First-principles data

1. PdSiSe3 in #12, +2% strain applied along the [100] axis: r2SCAN+rVV10 electron effective mass m* 0.39 m₀
2. C6H4BrNO3 in P21/c, at 3 GPa: rVV10 electron effective mass m* 1.46 m₀
3. ordered Zr0.25Ti0.75O2 in #6, +1.2% strain applied along the [010] axis: DFT (PBEsol) (remark: doubtful) electron effective mass m* 3.60 m₀
4. Na4BaAs2 in R-3m: DFT (PBEsol) electron effective mass m* 0.08 m₀
5. TiCl2 in #42, (010) plane strained biaxially by +1%: r2SCAN+D3(BJ) (remark: doubtful) electron effective mass m* 1.25 m₀
6. RbKMg2BiSb in Aem2: DFT (PBEsol) electron effective mass m* 0.10 m₀
7. ordered Mg0.75Hg0.25S0.75Se0.25 in #38, keeping the Cd3HgS3Se lattice: PBEsol+U electron effective mass m* 0.16 m₀
8. CaSiSeO6 in #149: TASK electron effective mass m* 0.89 m₀